DFT results

| Formula | Case | Functional | Remark | Mean effective coordination number of Ta | Mean bond length of Ta [Å] | Mean Bader charge of Ta [e] | Mean number of cations bound to N | Mean bond length of N [Å] | Mean Bader charge of N [e] |
|---|---|---|---|---|---|---|---|---|---|
| freestanding anatase-phase (I41/amd) TiO2 nanosheet with (101) faces and 6 cation layers | 2×1 cell, bare, Ta–N codoped (1 Ta for Ti, 1 N for O) per 39 Å² cell, dopants in the middle layers | r2SCAN+rVV10 | not checked against measurements | 5.9 | 1.978 | 2.88 | 3 | 1.930 | -1.40 |